Task: estimate the DFT (r2SCAN) result for orthorhombic W<sub>2</sub>B<sub>3</sub> (Cmcm, No. 63) (in the unit cell of Cr<sub>2</sub>B<sub>3</sub>).
Answer: N(E) within ~0.2 eV of E<sub>F</sub> 0.296 states/eV per atom, G<sub>VRH</sub> 344.4 GPa, aggregate Young's modulus Y (VRH) 891.4 GPa, Poisson's ratio (Voigt–Reuss–Hill average) 0.294, aggregate compressional wave velocity V<sub>P</sub> 8.281 km/s and isotropic aggregate V<sub>S</sub> 4.472 km/s

Q: What does PET-MAD-S 1.6 (machine-learned potential) give for orthorhombic CsNaMgPb (Ama2, No. 40)?
A: The atomic volume is 42.6 Å³/atom.

Task: estimate the AM05 result for monoclinic MgCdScN (P2<sub>1</sub>/m, No. 11) (56% unlike-species pairs, Pm ordering) (remark: doubtful: it includes the strain energy of another functional's geometry).
Answer: ΔE relative to the P2/m configuration 0.955 meV atom⁻¹

Q: What does DFT (r2SCAN) give for WAs (P4/nmm)?
A: The bulk elastic modulus is 190 GPa.

Q: What does HSE12s give for Hf4Fe4Cu2Rh2AlIn3 (Fmm2)?
A: The N(E) within ~0.4 eV of E<sub>F</sub> is 0.252 states/eV per atom, the spin polarisation near the Fermi level is 11.20 % and the maximum site-projected spin moment is 2.904 μ_B.

Q: What does DFT-PBEsol give for cubic Ba<sub>2</sub>TiSnO<sub>6</sub> (Fm-3m, No. 225) (-2.25% biaxial strain in (001), no Poisson relaxation)?
A: The theoretical VBM–CBM gap is 3.22 eV.

Task: estimate the DFT (LDA) result for monoclinic CuWSe<sub>4</sub> (P2/c, No. 13).
Answer: atomic volume 20.0 Å³/atom

Q: What does DFT (r2SCAN) give for Ta3MoN2 (P3m1) (+3% biaxial strain in the (0001) plane, other dimensions held)?
A: The N(E) within ~0.2 eV of E<sub>F</sub> is 0.539 states/eV per atom, the strain-induced change in total energy is 39.30 meV atom⁻¹ and the mean in-plane stress (negative in compression) is 14.82 GPa.